Crystal  Symmetry  System  Theory  Remark  Result
tungsten mononitride  Pm-3m, no. 221  Cl_{i} defect, lowest-energy site, Cl kicks out N and occupies its site, Cl coordinated by 4 W and 8 N, host N displaced off-lattice, Cl referenced to gas-phase Cl2  PBEsol on rescaled r2SCAN geometries  not checked against measurements; the lowest interstitial has a host atom off its site, which may take a high barrier to reach; in the undisturbed crystal it would dissolve less, bind to vacancies much more strongly and perhaps move faster  energy of solution ΔE_sol (ZPE not included) 2.98 eV; solution energy including r2SCAN zero-point energy 3.03 eV
reaction 2 Ni(iPr-dad)2(g) + SiHCl3(g) + 13 H2(g) → Ni2Si(s) + 16 C2H4(g) + 3 HCl(g) + 8 NH3(g)  -  iPr-dad: 1,4-diisopropyl-1,4-diazabutadiene  rev-vdW-DF2  this method missed its lab check, putting depositions too far uphill  ΔE_elec of reaction 6.77 eV; Gibbs free energy of reaction at 200 °C and 1 bar partial pressure of each gas -2.96 eV; Gibbs free energy of reaction at 300 °C and 1 bar partial pressure of each gas -5.15 eV; Gibbs free energy of reaction at 400 °C and 1 bar partial pressure of each gas -7.27 eV
the reaction CCCH2CH2C(O)O* → CCCH2CHC(O)O* + H* on Ir(100)  -  -  harmonic transition-state theory on rev-vdW-DF2  this method missed its lab check on barriers  lg(k_fwd/s⁻¹) at 200 °C 4.0; lg(k_fwd/s⁻¹) at 300 °C 5.5; lg(k_fwd/s⁻¹) at 400 °C 6.6; base-10 logarithm of the per-site reverse rate constant in s⁻¹ at 300 °C and unit coverages 5.1
the reaction 5 TiF4(g) + 13 SiH3CH3(g) → Ti5Si3(s) + 10 SiH2F2(g) + 3 H2(g) + 13 CH4(g)  -  -  optB88-vdW//rev-vdW-DF2  this method missed its lab check, putting depositions too far uphill  ΔE_elec of reaction -5.38 eV; Gibbs free energy of reaction at 200 °C and 1 bar partial pressure of each gas -8.23 eV; Gibbs free energy of reaction at 300 °C and 1 bar partial pressure of each gas -8.96 eV; Gibbs free energy of reaction at 400 °C and 1 bar partial pressure of each gas -9.69 eV
amorphous InGaZnO4  -  H atom (neighbours In at 1.80 Å (which has 5 O), In at 2.25 Å (5 O), In at 2.35 Å (5 O); nearest O at 2.28 and 2.45 Å) at an O vacancy with one H 3.4 Å away (charge -1; as H on metal; the missing O was bonded to 3 In and 1 Ga; the metals nearest to the vacant site are Ga at 1.5 Å, Zn at 1.9 Å, Ga at 2.2 Å, Zn at 3.2 Å and Ga at 3.3 Å)  HSE06 on r2SCAN geometries  such values missed their lab check, which had only other elements; a learned potential made the glass; metals trap two of the electrons, and in HSE06 such forms are almost never as stable as charge +1  ²H quadrupole coupling constant C_Q 0.042 MHz; η_Q 0.14
baddeleyite (zirconium dioxide)  -  Cl_{O}–C_{O} pair, ground-state structure at each charge state q  DFT-HSE06  the supercell may bias an open shell's anisotropy; unreliable, as a carrier is only weakly bound; not checked against measurements  formation energy shift per percent of tensile biaxial (001) strain, q = -2, at E_F = E_V -415 meV/%; ∂E_form/∂ε for [100] uniaxial loading with free lateral relaxation, tensile strain positive, charge -2, Fermi energy at the VBM -128 meV/%
the reaction Al(C2H5)3I* → Al(C2H5)3* + I* on Al/Cu-terminated θ-CuAl2(101)  -  -  harmonic transition-state theory on RPBE//rev-vdW-DF2  only an estimate, as no saddle converged  lg(k_fwd/s⁻¹) at 200 °C 11.6; lg(k_fwd/s⁻¹) at 300 °C 11.8; lg(k_fwd/s⁻¹) at 400 °C 11.9; base-10 logarithm of the per-site reverse rate constant in s⁻¹ at 300 °C and unit coverages 10.2
GaN (P63mc) at a doping level of 2.7×10²¹ cm⁻³ (6.25% substitution of N by Sb)  -  periodic dopants in the neutral charge state, lattice vectors of the r2SCAN-relaxed undoped host, spin-orbit effects omitted  TASK on r2SCAN geometries  not checked against measurements  host-core-aligned shift of the conduction band minimum (CBM) with doping -0.145 eV; spectral weight retained by the conduction band edge 76 %; Sb contribution to the conduction band minimum 0.7 %
Cu3Al  Pmmn, no. 59  freestanding (001) thin film (t = 0.45 nm), Al/Cu termination on both sides with the cut 0.77 Å above the next Cu layer, 4 atomic layers, axes chosen so that a is shorter than b  DFT-r2SCAN  not checked against measurements  energy per atom relative to the bulk crystal at 0 K 0.501 eV/atom; excess energy normalized by the nominal surface area at 0 K 1.49 J/m^2
OH⁻-mediated Ga–Sb bond scission in the GaSb model cluster GaCl2(H2O)-SbH2 in water  -  hydrolytic pathway, 1 M etchant, 3 added explicit waters  PBE0-D3(BJ)/SMD//B3LYP-D4  this method missed its lab check; the metal has fewer neighbors than in many solids, so may react far more easily than its film; the metal may hold too few waters; ωB97M-V's barriers on metals are below measured ones  maximum Gibbs energy rise from the reactants or any minimum to a later transition state at 25 °C 98.8 kJ mol⁻¹; per-bond log10 TST rate (rate in s⁻¹) for 1 M etchant at T = 25 °C -4.5
bare bixbyite In2O3(111)  -  surface O atom (bonded to 3 In, and to Xe of the adsorbate; 0.1 Å above the adsorbate-free surface's top heavy atom) beside reacted XeF2 (split into FXe (on O) and F (on In)), coverage 0.56 per nm²  r2SCAN+rVV10  other products may be lower  length of the shortest oxygen–indium bond 2.27 angstrom; largest bonded O–In distance 2.33 angstrom; O–Xe(ads) bond length 2.10 angstrom
a 3-atom Mo cluster on bare hexagonal La2O3(0001)  -  lowest form found, unreacted with the surface  rev-vdW-DF2  the same calculation in r2SCAN+rVV10 missed its lab check  −E_form per atom of the adsorbed cluster, relative to isolated adatoms (positive = stable) 2.61 eV; energy to remove one atom from the cluster as an isolated adatom 3.41 eV; E_form per atom (vs. bulk metal) 2.98 eV; cohesive energy per atom of the adsorbed cluster, including its bonding to the surface, vs. free atoms (positive = bound) 3.78 eV